Calculated properties

cubic VTc (111) deposited on orthorhombic BiF₃ (100) / r2SCAN+rVV10 (remark: this method failed a lab check: work of separation) / ideal work of separation (W_sep): 2.43 J m-2
tetragonal MnAl (001) deposited on hexagonal Ru (101̄0), coincidence cell 2 / r2SCAN+rVV10 / ideal work of separation (W_sep): 5.19 J m-2 / smallest cross-interface atomic separation: 2.49 angstrom / contact potential difference Φ(film) − Φ(substrate): -0.486 eV
Fm-3m HfC(100) on P21/c Ba3As14(010), fit 2 / r2SCAN+rVV10 (remark: this method failed a lab check: work of separation) / ideal work of separation (W_sep): 0.659 J m-2
Im-3m Mo(100) on P4/nmm SrTiN2(001) / r2SCAN+rVV10 (remark: this method failed a lab check: work of separation) / ideal work of separation (W_sep): 1.57 J m-2